| formula | symmetry | method | result |
|---|---|---|---|
| LiNiFeV$_{2}$O$_{8}$ | #1 | r2SCAN+U | energy above the lowest-energy combination of other phases 17 meV per atom |
| CsLi2Ba2MgF9 | P63/mmc | r²SCAN | energy above the lowest-energy combination of other phases 26 meV per atom |
| Cs$_{3}$Co$_{2}$Fe$_{2}$O$_{8}$ | #1 | r2SCAN+U | energy above the lowest-energy combination of other phases 47 meV per atom |
| Cu2Cr5Se8 | R-3m | r2SCAN+rVV10 | energy above the lowest-energy combination of other phases 30 meV per atom; total density of states (TDOS) at E$_{F}$ 0.19 per eV per atom |
| Bi$_{2}$Ge$_{7}$Te$_{10}$ | #160 | r2SCAN+rVV10 | energy above the lowest-energy combination of other phases 40 meV per atom; crystal binding energy relative to isolated atoms 3.17 eV per atom |
| Mg2VPt3 | P4/mmm | r²SCAN | energy above the lowest-energy combination of other phases 28 meV per atom |
| Ba$_{3}$SrCuO$_{5}$ | #63 | r²SCAN | energy above the lowest-energy combination of other phases 40 meV per atom |
| GePN$_{3}$ | #4 | r²SCAN | energy above the lowest-energy combination of other phases 24 meV per atom |
| Na$_{4}$MoFe$_{2}$As$_{4}$ | #111 | r2SCAN+rVV10 | energy above the lowest-energy combination of other phases 13 meV per atom |
| Cs$_{2}$AgAs$_{2}$O$_{7}$ | #8 | r²SCAN | energy above the lowest-energy combination of other phases 26 meV per atom; crystal binding energy relative to isolated atoms 3.89 eV per atom |
| NiTiS$_{3}$ | #12 | r²SCAN | energy above the lowest-energy combination of other phases 26 meV per atom; total density of states (TDOS) at E$_{F}$ 0.03 per eV per atom |
| LiVF$_{3}$ | #31 | r2SCAN+U | energy above the lowest-energy combination of other phases 29 meV per atom |
| NaCuNb$_{2}$S$_{4}$ | #10 | r²SCAN | energy above the lowest-energy combination of other phases 33 meV per atom |
| Li$_{7}$P$_{5}$ | #121 | LAK | energy above the lowest-energy combination of other phases 13 meV per atom |
| Li$_{3}$FeF$_{6}$ | #163 | r2SCAN+U | energy above the lowest-energy combination of other phases 29 meV per atom |
| MgAu$_{6}$Sb | #123 | r2SCAN+rVV10 | energy above the lowest-energy combination of other phases 55 meV per atom; total density of states (TDOS) at E$_{F}$ 0.26 per eV per atom |